Simulation summary

We ran a collision-limit estimate on ωB97M(2)//PBE0-D3(BJ) on the gas-phase reaction Pd(guan)2 → Pd(guan) + guan (guan: N,N'-diisopropyl-2-dimethylamidoguanidinato) (remark: not checked against measurements) and found that its log₁₀ of the upper-bound high-pressure-limit rate coefficient in s⁻¹ at 200 °C is -17.3, its log₁₀ of the upper-bound high-pressure-limit rate coefficient in s⁻¹ at 300 °C is -10.4 and its log₁₀ of the upper-bound high-pressure-limit rate coefficient in s⁻¹ at 400 °C is -5.5.
We ran a collision-limit estimate on PBE0-D3(BJ) on the gas-phase reaction Ru(EtCp)Et(CO)2 → Ru(EtCp)Et(CO) + CO (remark: not checked against measurements) and found that its log₁₀ of the upper-bound high-pressure-limit rate coefficient in s⁻¹ at 200 °C is 0.3, its log₁₀ of the upper-bound high-pressure-limit rate coefficient in s⁻¹ at 300 °C is 3.3 and its log₁₀ of the upper-bound high-pressure-limit rate coefficient in s⁻¹ at 400 °C is 5.5.
We ran a collision-limit estimate on r²SCAN-D4//PBE0-D3(BJ) on the gas-phase reaction Si(NMe2)3(SMe) → Si(NMe2)3 + SMe (remark: not checked against measurements) and found that its log₁₀ of the upper-bound high-pressure-limit rate coefficient in s⁻¹ at 200 °C is -19.3, its log₁₀ of the upper-bound high-pressure-limit rate coefficient in s⁻¹ at 300 °C is -12.5 and its log₁₀ of the upper-bound high-pressure-limit rate coefficient in s⁻¹ at 400 °C is -7.8.
We ran a collision-limit estimate on PBE0-D3(BJ) on the gas-phase reaction BH3 → BH2 + H (remark: not checked against measurements) and found that its log₁₀ of the upper-bound high-pressure-limit rate coefficient in s⁻¹ at 200 °C is -29.8, its log₁₀ of the upper-bound high-pressure-limit rate coefficient in s⁻¹ at 300 °C is -21.6 and its log₁₀ of the upper-bound high-pressure-limit rate coefficient in s⁻¹ at 400 °C is -15.9.
When the gas-phase reaction TaF3 → TaF2 + F is calculated with a collision-limit estimate on CCSD(T)//PBE0-D3(BJ) (remark: not checked against measurements; a ground state's spin is unsure), the log₁₀ of the upper-bound high-pressure-limit rate coefficient in s⁻¹ at 200 °C is -52.7, the log₁₀ of the upper-bound high-pressure-limit rate coefficient in s⁻¹ at 300 °C is -40.5 and the log₁₀ of the upper-bound high-pressure-limit rate coefficient in s⁻¹ at 400 °C is -32.0.
We ran a collision-limit estimate on PBE0-D3(BJ) on the gas-phase reaction TiF2Cl2 → TiFCl2 + F (remark: not checked against measurements) and found that its log₁₀ of the upper-bound high-pressure-limit rate coefficient in s⁻¹ at 200 °C is -40.0, its log₁₀ of the upper-bound high-pressure-limit rate coefficient in s⁻¹ at 300 °C is -30.0 and its log₁₀ of the upper-bound high-pressure-limit rate coefficient in s⁻¹ at 400 °C is -23.0.
When the gas-phase reaction Cu(nacnac)(PMe3) → Cu(nacnac) + PMe3 (nacnac: N,N'-dimethyl-2,4-pentanediiminato) is calculated with a collision-limit estimate on r²SCAN-D4//PBE0-D3(BJ) (remark: not checked against measurements), the log₁₀ of the upper-bound high-pressure-limit rate coefficient in s⁻¹ at 200 °C is 0.5, the log₁₀ of the upper-bound high-pressure-limit rate coefficient in s⁻¹ at 300 °C is 3.6 and the log₁₀ of the upper-bound high-pressure-limit rate coefficient in s⁻¹ at 400 °C is 5.8.
We ran a collision-limit estimate on ωB97M(2)//PBE0-D3(BJ) on the gas-phase reaction Sb(OH) → Sb + OH (remark: not checked against measurements) and found that its log₁₀ of the upper-bound high-pressure-limit rate coefficient in s⁻¹ at 200 °C is -17.9, its log₁₀ of the upper-bound high-pressure-limit rate coefficient in s⁻¹ at 300 °C is -12.2 and its log₁₀ of the upper-bound high-pressure-limit rate coefficient in s⁻¹ at 400 °C is -8.1.
When the gas-phase reaction Sn(tBu)(NMe2)3 → Sn(NMe2)3 + tBu is calculated with a collision-limit estimate on r²SCAN-D4//PBE0-D3(BJ) (remark: not checked against measurements), the log₁₀ of the upper-bound high-pressure-limit rate coefficient in s⁻¹ at 200 °C is 2.9, the log₁₀ of the upper-bound high-pressure-limit rate coefficient in s⁻¹ at 300 °C is 5.9 and the log₁₀ of the upper-bound high-pressure-limit rate coefficient in s⁻¹ at 400 °C is 8.1.
When the gas-phase reaction MoCl2(NH2)3 → MoCl(NH2)3 + Cl is calculated with a collision-limit estimate on ωB97M-V//PBE0-D3(BJ) (remark: not checked against measurements; a ground state's spin is unsure), the log₁₀ of the upper-bound high-pressure-limit rate coefficient in s⁻¹ at 200 °C is -16.9, the log₁₀ of the upper-bound high-pressure-limit rate coefficient in s⁻¹ at 300 °C is -10.8 and the log₁₀ of the upper-bound high-pressure-limit rate coefficient in s⁻¹ at 400 °C is -6.5.
When the gas-phase reaction Se(vinyl)2 → Se(vinyl) + vinyl is calculated with a collision-limit estimate on ωB97M(2)//PBE0-D3(BJ) (remark: not checked against measurements), the log₁₀ of the upper-bound high-pressure-limit rate coefficient in s⁻¹ at 200 °C is -14.9, the log₁₀ of the upper-bound high-pressure-limit rate coefficient in s⁻¹ at 300 °C is -9.0 and the log₁₀ of the upper-bound high-pressure-limit rate coefficient in s⁻¹ at 400 °C is -4.9.
When the gas-phase reaction WOCl4(PMe3) → WOCl4 + PMe3 is calculated with a collision-limit estimate on ωB97M-V//PBE0-D3(BJ) (remark: not checked against measurements), the log₁₀ of the upper-bound high-pressure-limit rate coefficient in s⁻¹ at 200 °C is 7.3, the log₁₀ of the upper-bound high-pressure-limit rate coefficient in s⁻¹ at 300 °C is 9.2 and the log₁₀ of the upper-bound high-pressure-limit rate coefficient in s⁻¹ at 400 °C is 10.6.
When the gas-phase reaction Sn(NHMe)4 → Sn(NHMe)3 + NHMe is calculated with a collision-limit estimate on r²SCAN-D4//PBE0-D3(BJ) (remark: not checked against measurements), the log₁₀ of the upper-bound high-pressure-limit rate coefficient in s⁻¹ at 200 °C is -4.9, the log₁₀ of the upper-bound high-pressure-limit rate coefficient in s⁻¹ at 300 °C is -0.7 and the log₁₀ of the upper-bound high-pressure-limit rate coefficient in s⁻¹ at 400 °C is 2.3.
We ran a collision-limit estimate on PBE0-D3(BJ) on the gas-phase reaction AlMe2(GeH3) → AlMe2 + GeH3 (remark: not checked against measurements) and found that its log₁₀ of the upper-bound high-pressure-limit rate coefficient in s⁻¹ at 200 °C is -14.3, its log₁₀ of the upper-bound high-pressure-limit rate coefficient in s⁻¹ at 300 °C is -8.9 and its log₁₀ of the upper-bound high-pressure-limit rate coefficient in s⁻¹ at 400 °C is -5.1.
We ran a collision-limit estimate on r²SCAN-D4//PBE0-D3(BJ) on the gas-phase reaction TiCl3(NHEt) → TiCl3 + NHEt (remark: not checked against measurements) and found that its log₁₀ of the upper-bound high-pressure-limit rate coefficient in s⁻¹ at 200 °C is -17.1, its log₁₀ of the upper-bound high-pressure-limit rate coefficient in s⁻¹ at 300 °C is -10.9 and its log₁₀ of the upper-bound high-pressure-limit rate coefficient in s⁻¹ at 400 °C is -6.4.
When the gas-phase reaction Zr(OMe)4(OH2) → Zr(OMe)4 + H2O is calculated with a collision-limit estimate on ωB97M(2)//PBE0-D3(BJ) (remark: not checked against measurements), the log₁₀ of the upper-bound high-pressure-limit rate coefficient in s⁻¹ at 200 °C is 12.2 and the log₁₀ of the upper-bound high-pressure-limit rate coefficient in s⁻¹ at 300 °C is 12.9.
We ran a collision-limit estimate on r²SCAN-D4//PBE0-D3(BJ) on the gas-phase reaction Ga(CF3)Cl2 → GaCl2 + CF3 (remark: not checked against measurements) and found that its log₁₀ of the upper-bound high-pressure-limit rate coefficient in s⁻¹ at 200 °C is -9.7, its log₁₀ of the upper-bound high-pressure-limit rate coefficient in s⁻¹ at 300 °C is -4.8 and its log₁₀ of the upper-bound high-pressure-limit rate coefficient in s⁻¹ at 400 °C is -1.4.
When the gas-phase reaction V(NtBu)(OEt)3 → V(NtBu)(OEt)2 + OEt is calculated with a collision-limit estimate on r²SCAN-D4//PBE0-D3(BJ) (remark: not checked against measurements), the log₁₀ of the upper-bound high-pressure-limit rate coefficient in s⁻¹ at 200 °C is -18.3, the log₁₀ of the upper-bound high-pressure-limit rate coefficient in s⁻¹ at 300 °C is -11.3 and the log₁₀ of the upper-bound high-pressure-limit rate coefficient in s⁻¹ at 400 °C is -6.4.
We ran a collision-limit estimate on PBE0-D3(BJ) on the gas-phase reaction Ni(acac)2 → Ni(acac) + acac (acac: acetylacetonato) (remark: not checked against measurements; a ground state's spin is unsure) and found that its log₁₀ of the upper-bound high-pressure-limit rate coefficient in s⁻¹ at 200 °C is -17.9, its log₁₀ of the upper-bound high-pressure-limit rate coefficient in s⁻¹ at 300 °C is -11.0 and its log₁₀ of the upper-bound high-pressure-limit rate coefficient in s⁻¹ at 400 °C is -6.1.
We ran a collision-limit estimate on ωB97M-V//PBE0-D3(BJ) on the gas-phase reaction ReCp(C2Me2)(CO)2 → ReCp(C2Me2)(CO) + CO (C2Me2: 2-butyne) (remark: not checked against measurements) and found that its log₁₀ of the upper-bound high-pressure-limit rate coefficient in s⁻¹ at 200 °C is 4.7, its log₁₀ of the upper-bound high-pressure-limit rate coefficient in s⁻¹ at 300 °C is 7.1 and its log₁₀ of the upper-bound high-pressure-limit rate coefficient in s⁻¹ at 400 °C is 8.8.
We ran a collision-limit estimate on ωB97M-V//PBE0-D3(BJ) on the gas-phase reaction SeHMe → SeH + Me (remark: not checked against measurements) and found that its log₁₀ of the upper-bound high-pressure-limit rate coefficient in s⁻¹ at 200 °C is -11.9, its log₁₀ of the upper-bound high-pressure-limit rate coefficient in s⁻¹ at 300 °C is -6.8 and its log₁₀ of the upper-bound high-pressure-limit rate coefficient in s⁻¹ at 400 °C is -3.3.
When the gas-phase reaction [Mg(iBu)2]2 → 2 Mg(iBu)2 is calculated with a collision-limit estimate on ωB97M(2)//PBE0-D3(BJ) (remark: not checked against measurements), the log₁₀ of the upper-bound high-pressure-limit rate coefficient in s⁻¹ at 200 °C is 8.8, the log₁₀ of the upper-bound high-pressure-limit rate coefficient in s⁻¹ at 300 °C is 10.7 and the log₁₀ of the upper-bound high-pressure-limit rate coefficient in s⁻¹ at 400 °C is 12.0.
When the gas-phase reaction Y(SiH3)Cl2 → YCl2 + SiH3 is calculated with a collision-limit estimate on PBE0-D3(BJ) (remark: not checked against measurements), the log₁₀ of the upper-bound high-pressure-limit rate coefficient in s⁻¹ at 200 °C is -8.7, the log₁₀ of the upper-bound high-pressure-limit rate coefficient in s⁻¹ at 300 °C is -4.2 and the log₁₀ of the upper-bound high-pressure-limit rate coefficient in s⁻¹ at 400 °C is -1.0.
We ran a collision-limit estimate on PBE0-D3(BJ) on the gas-phase reaction Si(NMe2)3(OSiMe3) → Si(NMe2)3 + OSiMe3 (remark: not checked against measurements) and found that its log₁₀ of the upper-bound high-pressure-limit rate coefficient in s⁻¹ at 200 °C is -40.9, its log₁₀ of the upper-bound high-pressure-limit rate coefficient in s⁻¹ at 300 °C is -30.1 and its log₁₀ of the upper-bound high-pressure-limit rate coefficient in s⁻¹ at 400 °C is -22.5.